a regular As-As bond with added 2 H near the interface of Al2O3 on As-terminated GaAs(001), 1.0 Å into the GaAs from interface 1, the upper As-terminated (001) face of GaAs against Al2O3 / r2SCAN meta-GGA (remark: one site in one model; one charge is only metastable; the passivant doesn't stay bonded at the defect; the defect moves or rebonds away from this site; its depth differs with its charge; the same calculation in HSE06 missed its lab check) / E(+2/+1) − EV, with EV of GaAs -2.06 eV